Computed values

Compound	Case	Theory	In-O distance (bond to the leaving group) [Å]	Magnitude of the imaginary frequency [cm-1]
second transition state in the aqueous cleavage of the In-O bond of In(OH)2(H2O)-OZn(OH)(H2O)2 (a cluster model of an oxide of In, Ga, Zn or Sn, such as IGZO or ITO) by HF with H3O⁺	3 further explicit waters, etchant at 1 mol/L, its parts already together, a path on which the metal first binds the new group; at this point: In-O breaks and H transfer	B3LYP-D4/C-PCM	2.543	980